Simulation summary

Compound & Space group & Functional & Result \\
\hline
C$_{10}$H$_{8}$O$_{4}$ & P-1 & r2SCAN+rVV10 & shortest H–O bond length 0.99 angstrom; shortest C–H bond length 1.08 angstrom; shortest C–O bond length 1.24 angstrom; nearest-neighbour spacing d(C–C) 1.37 angstrom \\
Mn$_{4}$ZnInN$_{2}$ & P-6m2 & DFT-r2SCAN & shortest Mn–N bond length 2.06 angstrom; shortest Mn–Zn bond length 2.74 angstrom; shortest Mn–In bond length 2.96 angstrom \\
C$_{10}$H$_{24}$Mn$_{2}$O$_{14}$ & P-1 & r2SCAN+rVV10 & shortest H–O bond length 0.99 angstrom; shortest H–C bond length 1.09 angstrom; shortest C–O bond length 1.25 angstrom; shortest Mn–O bond length 2.09 angstrom \\
WMo$_{3}$ & Cmcm & DFT-r2SCAN & nearest-neighbour spacing d(Mo–Mo) 2.73 angstrom; shortest W–Mo bond length 2.73 angstrom \\
CaYAgTe$_{3}$ & C2/m & r2SCAN+rVV10 & shortest Ag–Te bond length 2.79 angstrom; shortest Y–Te bond length 3.06 angstrom; shortest Ca–Te bond length 3.19 angstrom \\
Eu$_{2}$Mo$_{3}$O$_{10}$(SeO$_{3}$)$_{2}$·H$_{2}$O & P2$_{1}$/m & DFT-r2SCAN & shortest H–O bond length 0.98 angstrom; shortest Se–O bond length 1.68 angstrom; shortest Mo–O bond length 1.72 angstrom; shortest Eu–O bond length 2.24 angstrom \\
LiAgRhF$_{5}$ & C2/c & DFT-r2SCAN & shortest Li–F bond length 1.85 angstrom; shortest Rh–F bond length 1.98 angstrom; shortest Ag–F bond length 2.40 angstrom \\
BiIn2AlS6 & C2/c & r2SCAN+rVV10 & shortest Al–S bond length 2.25 angstrom; shortest In–S bond length 2.47 angstrom; shortest Bi–S bond length 2.80 angstrom \\
Rb3AuH6 & I4/mmm & DFT-r2SCAN & shortest Au–H bond length 1.63 angstrom; shortest Rb–H bond length 2.76 angstrom \\
Sr3CeTh2P6 & C2/m & r2SCAN+rVV10 & shortest Ce–P bond length 2.88 angstrom; shortest Th–P bond length 2.91 angstrom; shortest Sr–P bond length 3.11 angstrom \\
ZrTiCS & P-3m1 & DFT-r2SCAN & shortest Ti–C bond length 2.20 angstrom; shortest Zr–C bond length 2.30 angstrom; shortest Ti–S bond length 2.55 angstrom \\
SrAu$_{2}$Zn$_{2}$In & P-3m1 & DFT-r2SCAN & shortest Au–Zn bond length 2.59 angstrom; shortest Zn–In bond length 2.99 angstrom; shortest Sr–Au bond length 3.41 angstrom \\
ZrTa$_{4}$Mn$_{5}$ & P4/mmm & DFT-r2SCAN & shortest Ta–Mn bond length 2.60 angstrom; shortest Zr–Mn bond length 2.74 angstrom \\
Zr$_{2}$Ta$_{4}$Ga$_{3}$C$_{3}$ & C2/c & DFT-r2SCAN & shortest Ta–C bond length 2.15 angstrom; shortest Zr–C bond length 2.32 angstrom; shortest Ta–Ga bond length 2.80 angstrom \\
CuVS$_{2}$ & R3m & DFT-r2SCAN & shortest Cu–S bond length 2.19 angstrom; shortest V–S bond length 2.39 angstrom \\
indium(III) formate & P6$_{3}$ & r2SCAN+rVV10 & shortest H–C bond length 1.09 angstrom; shortest C–O bond length 1.26 angstrom; shortest In–O bond length 2.15 angstrom \\
NiRuPt$_{6}$ & C2/m & DFT-r2SCAN & shortest Ni–Pt bond length 2.72 angstrom; nearest-neighbour spacing d(Pt–Pt) 2.72 angstrom; shortest Ru–Pt bond length 2.75 angstrom \\
Sc4Ru3Ag & P4/mmm & DFT-r2SCAN & shortest Sc–Ru bond length 2.76 angstrom; shortest Sc–Ag bond length 2.85 angstrom \\
Ra$_{2}$CeNbO$_{6}$ & C2/m & r2SCAN+U & shortest Nb–O bond length 2.00 angstrom; shortest Ce–O bond length 2.36 angstrom; shortest Ra–O bond length 2.90 angstrom \\
La$_{3}$ZnIn$_{2}$ & P4/mmm & DFT-r2SCAN & shortest La–Zn bond length 3.25 angstrom; shortest La–In bond length 3.42 angstrom \\
Sc$_{4}$As$_{2}$TeSe & P2/m & DFT-r2SCAN & shortest Sc–As bond length 2.66 angstrom; shortest Sc–Se bond length 2.86 angstrom; shortest Sc–Te bond length 2.92 angstrom \\
Hf$_{6}$RhSn$_{2}$ & P-62m & DFT-r2SCAN & shortest Hf–Rh bond length 2.64 angstrom; shortest Hf–Sn bond length 2.99 angstrom \\
Sr3Mg2Zn & P4/mmm & DFT-r2SCAN & shortest Sr–Zn bond length 3.40 angstrom; shortest Sr–Mg bond length 3.60 angstrom \\
Pt(PO$_{4}$)(OH) & P-1 & DFT-r2SCAN & shortest H–O bond length 0.99 angstrom; shortest P–O bond length 1.53 angstrom; shortest Pt–O bond length 1.99 angstrom \\
BaCuScSe$_{3}$ & P2$_{1}$/m & r2SCAN+rVV10 & shortest Cu–Se bond length 2.45 angstrom; shortest Sc–Se bond length 2.67 angstrom; shortest Ba–Se bond length 3.23 angstrom \\
Sc4Ag2AuIn & R-3m & DFT-r2SCAN & shortest Sc–Au bond length 2.83 angstrom; shortest Sc–Ag bond length 2.90 angstrom; shortest Sc–In bond length 3.03 angstrom \\
RaSr$_{4}$Se$_{5}$ & C2/m & r2SCAN+rVV10 & shortest Sr–Se bond length 3.09 angstrom; shortest Ra–Se bond length 3.28 angstrom \\
Ba$_{4}$Nb$_{4}$O$_{11}$ & Cmmm & DFT-r2SCAN & shortest Nb–O bond length 2.04 angstrom; shortest Ba–O bond length 2.89 angstrom \\
CHN$_{5}$O$_{2}$ & P2$_{1}$ & r2SCAN+rVV10 & shortest H–N bond length 1.02 angstrom; shortest O–N bond length 1.21 angstrom; nearest-neighbour spacing d(N–N) 1.31 angstrom; shortest C–N bond length 1.32 angstrom \\
PtSiSb & P2$_{1}$/c & DFT-r2SCAN & shortest Pt–Si bond length 2.41 angstrom; shortest Si–Sb bond length 2.61 angstrom \\
CrPt$_{4}$CuGa$_{2}$ & P4/mmm & DFT-r2SCAN & shortest Pt–Cu bond length 2.67 angstrom; shortest Pt–Ga bond length 2.67 angstrom; shortest Cr–Pt bond length 2.70 angstrom \\
monoclinic ordered Rb$_{0.5}$Li$_{1.5}$Se & C2/m, no. 12 & DFT-r2SCAN & shortest Li–Se bond length 2.40 angstrom; shortest Rb–Se bond length 3.55 angstrom \\